We ran r2SCAN+D4, averaged at 300 K on beta-HfNBr (space group R-3m) and found that its mean hole effective mass mh* is 1.18 m_e. When YOBr (space group C2/m) is calculated with r2SCAN+D4, averaged at 300 K, the mean hole effective mass mh* is 1.72 m_e. When cubic perovskite RbPbI3 is calculated with r2SCAN+rVV10, averaged at 300 K, the mean hole effective mass mh* is 0.15 m_e. We ran r2SCAN+rVV10, averaged at 300 K on K1 Sb1 Se2 (space group R-3m, no. 166) and found that its mean hole effective mass mh* is 1.13 m_e.